Calculated properties

Q: What does SevenNet-0+D3(BJ) (machine-learned potential) give for rhombohedral GeMgO6Ti2 (space group R3) (-3% equibiaxial strain in (11-20))?
A: The strain energy is 4.937 meV per atom and the half-trace of the in-plane stress tensor (compression negative) is -4.882 GPa.

Task: estimate the revPBE result for rhombohedral LiNaNbO6Ta (space group R3) (-1.5% equibiaxial strain in (11-20)).
Answer: strain energy 3.517 meV per atom and half-trace of the in-plane stress tensor (compression negative) -3.288 GPa

Task: estimate the CHGNet 0.3.0 (machine-learned potential) result for orthorhombic FeGe2 (space group Fmmm) (+2% equibiaxial strain in (110)).
Answer: strain energy 3.078 meV per atom and half-trace of the in-plane stress tensor (compression negative) 1.989 GPa

Q: What does DFT-PBE give for cubic CoNi3Si8 (space group Pm-3m) (-0.5% equibiaxial strain in (111))?
A: The strain energy is 0.720 meV per atom and the half-trace of the in-plane stress tensor (compression negative) is -1.655 GPa.